DFT results

HSE gives InGa2O3N in Ima2, #46 a net spin moment of 0.0 μ_B/atom.
r²SCAN predicts that SrCuAl3 in I4mm, #107 has a net spin moment of 0.0 μ_B/atom.
r²SCAN predicts that Ac3Ni4Rh2B6C3 in I4/mmm, #139 has a net spin moment of 0.0 μ_B/atom.
r2SCAN+rVV10 predicts that Ca4P2I in R-3m, #166 has a net spin moment of 0.0 μ_B/atom.